DFT results

At the PBEsol on r2SCAN+rVV10 geometries level, a short-circuited Mo(110)/wurtzite Al0.67Sc0.33N(0001)/Mo(110) capacitor (8 cation planes thick, ordered alloy with zigzag chains of the rarer cation, bcc Mo strained to fit the film, abrupt single-domain model, with 1/3 H added for each outermost cation at its top interface, polarized away from the top interface) (remark: not checked against measurements; includes any change in the interface's reconstruction) shows a hydrogenation energy of the interface relative to the stoichiometric one, referenced to H2 at 0 K, uncorrected of -0.09 eV per H added. At the RPBE on r2SCAN+rVV10 geometries level, a short-circuited Mo(110)/HfO2(001)/Mo(110) capacitor with a polar Pca2_1 film (8 cation planes thick, bcc Mo strained to fit the film, abrupt single-domain model, polarization counted from cubic fluorite, with 1/2 H added for each outermost cation at its top interface, polarized toward the top interface) (remark: not checked against measurements; includes any change in the interface's reconstruction) shows a hydrogenation energy of the interface relative to the stoichiometric one, referenced to H2 at 0 K, uncorrected of -0.40 eV per H added. According to PBEsol with a finer k-mesh on r2SCAN+rVV10 geometries, a short-circuited W(110)/ZrO2(001)/W(110) capacitor with a polar Pca2_1 film (8 cation planes thick, bcc W strained to fit the film, abrupt single-domain model, polarization counted from cubic fluorite, with 1/2 H added for each outermost cation at its top interface, polarized toward the top interface) (remark: not checked against measurements; includes any change in the interface's reconstruction) has a hydrogenation energy of the interface relative to the stoichiometric one, referenced to H2 at 0 K, uncorrected of -0.71 eV per H added.